Compound & Symmetry & Theory & ion-clamped dielectric constant from the HSE06 hybrid functional & observed \\
\hline
K$_{3}$TaNb$_{2}$(BO$_{3}$)$_{6}$ & P-1, No. 2 & HSE06, on the structure from r2SCAN & 3.15 & - \\
YThO$_{2}$N & P3m1, No. 156 & HSE06, on the structure from r2SCAN & 5.11 & - \\
LiNbO3-type ZnTiO$_{3}$ & - & HSE06, on the structure from r2SCAN & 4.97 & - \\
zinc-blende InSb & F-43m & HSE06, on the structure from r2SCAN+rVV10 & 14.16 & electronic permittivity = 15.7 (optical dielectric constant) \\
CdTiO$_{3}$ & R3c, No. 161 & HSE06, on the structure from r2SCAN & 5.14 & - \\